| crystal | space group | method | result |
|---|---|---|---|
| ZnPtRuSc | Pmmm, #47 | r2SCAN | average QTAIM atomic volume of Sc 9.3 Å3; average QTAIM atomic volume of Ru 18.5 Å3; average QTAIM atomic volume of Pt 20.8 Å3; average QTAIM atomic volume of Zn 11.8 Å3 |
| NaNi(CO3)(SO4) | P21 | r2SCAN+U | antiferromagnetic-to-paramagnetic transition temperature 15 K; TMF 40 K; Weiss temperature -23 K; bandwidth of spin-wave excitations 26 meV; maximum spin wave speed c_max 16 km/s |
| AlCu2Ni5 | I4/mmm, #139 | r2SCAN | average QTAIM atomic volume of Ni 12.2 Å3; average QTAIM atomic volume of Cu 10.9 Å3; average QTAIM atomic volume of Al 4.9 Å3 |
| In4As3S | I-42m, #121 | r2SCAN+rVV10 | average QTAIM atomic volume of In 24.4 Å3; average QTAIM atomic volume of As 33.5 Å3; average QTAIM atomic volume of S 31.0 Å3 |